First-principles data

Q: What does the study of adsorption in HSE06 (starting from r2SCAN's structures) give for a (110)-oriented surface of iron dioxide (FeO2) in P4_2/mnm?
A: The E_ads of H2O (HSE06) is -0.65 eV.